DFT results

VWMn4 in F-43m
functional: r2SCAN
local magnetic moment on V: 0.89 μ_B
local magnetic moment on W: -0.05 μ_B

Lu$_{2}$Fe$_{2}$O$_{7}$ in Fd$\bar{3}$m
functional: r2SCAN+U
local magnetic moment on Fe: 3.60 μ_B

Sc$_{6}$FeS$_{2}$ in P$\bar{6}$2m
functional: r2SCAN
local magnetic moment on Fe: 2.13 μ_B

HfCo$_{2}$Cu in P4/mmm
functional: r2SCAN
local magnetic moment on Hf: -0.19 μ_B
local magnetic moment on Co: 0.73 μ_B
local magnetic moment on Cu: -0.04 μ_B

FeCoSi in P$\bar{6}$2m
functional: r2SCAN
local magnetic moment on Fe: 2.57 μ_B
local magnetic moment on Co: 0.76 μ_B

SrCuZrS3 in Cmcm
functional: r2SCAN
local magnetic moment on Zr: 0.24 μ_B

Sr$_{4}$CoO$_{6}$ in R$\bar{3}$c
functional: r2SCAN+U
local magnetic moment on Co: 1.18 μ_B
local magnetic moment on O: -0.04 μ_B

K$_{6}$AmO$_{6}$ in R$\bar{3}$
functional: r2SCAN
local magnetic moment on Am: 3.37 μ_B

Rb2PuTa2O7 in I4/mmm
functional: r2SCAN+U
local magnetic moment on Pu: 5.04 μ_B

BiNpBr$_{6}$ in C2/m
functional: r2SCAN+rVV10
local magnetic moment on Np: 3.73 μ_B

C$_{18}$H$_{26}$CuN$_{4}$O$_{4}$S$_{2}$ in P$\bar{1}$
functional: r2SCAN+rVV10
local magnetic moment on Cu: 0.64 μ_B

NaIn2PuBr6 in R3
functional: r2SCAN+rVV10
local magnetic moment on Pu: 4.79 μ_B

BiNpCl$_{6}$ in R$\bar{3}$
functional: r2SCAN+rVV10
local magnetic moment on Np: 3.67 μ_B

Ba2Pt3RhO12 in R-3m
functional: r2SCAN
local magnetic moment on Pt: 0.32 μ_B
local magnetic moment on Rh: 0.79 μ_B

CaYPt in P-62m
functional: r2SCAN
local magnetic moment on Y: 0.06 μ_B

UGd2S5 in Pnma
functional: r2SCAN
local magnetic moment on U: 1.85 μ_B

Mn$_{2}$WAl in Fm$\bar{3}$m
functional: r2SCAN
local magnetic moment on Mn: 3.23 μ_B
local magnetic moment on W: -0.94 μ_B
local magnetic moment on Al: -0.05 μ_B

Fr2MnBr5 in I4mm
functional: r2SCAN+U+rVV10
local magnetic moment on Mn: 3.98 μ_B

YRhBi2 in I4/mmm
functional: r2SCAN+rVV10
local magnetic moment on Rh: 0.44 μ_B

Ti$_{4}$MoCu in P4/mmm
functional: r2SCAN
local magnetic moment on Mo: 0.08 μ_B
local magnetic moment on Cu: 0.07 μ_B

TaCoAl in P-62m
functional: r2SCAN
local magnetic moment on Ta: 0.05 μ_B

CaEu2UN4 in I4/mmm
functional: r2SCAN
local magnetic moment on Eu: 6.39 μ_B
local magnetic moment on U: 0.76 μ_B

Tl$_{3}$Mn$_{2}$VTe$_{6}$ in C2/m
functional: r2SCAN+rVV10
local magnetic moment on Mn: 4.15 μ_B
local magnetic moment on V: 2.31 μ_B

ZnGa$_{2}$VO$_{6}$ in C2/c
functional: r2SCAN+U
local magnetic moment on V: 0.75 μ_B

RbNaNpBr$_{6}$ in P$\bar{3}$1c
functional: r2SCAN+rVV10
local magnetic moment on Np: 2.97 μ_B

Tl$_{2}$VBr$_{4}$ in Pbam
functional: r2SCAN+U+rVV10
local magnetic moment on V: 2.58 μ_B

InMnNa2S4 in P2/m
functional: r2SCAN
local magnetic moment on Mn: 3.87 μ_B

KNaNpO$_{3}$ in P2$_{1}$/m
functional: r2SCAN+U
local magnetic moment on Np: 2.47 μ_B

CsK2PuCl6 in R3
functional: r2SCAN+U
local magnetic moment on Pu: 4.73 μ_B

CrFe4Pd15 in P4/mmm
functional: r2SCAN
local magnetic moment on Cr: -3.46 μ_B

TaCo$_{2}$Ir in P4/mmm
functional: r2SCAN
local magnetic moment on Ta: -0.24 μ_B
local magnetic moment on Co: 1.04 μ_B
local magnetic moment on Ir: 0.10 μ_B

Pd9Pt2Zn in P4/mmm
functional: r2SCAN
local magnetic moment on Pt: 0.35 μ_B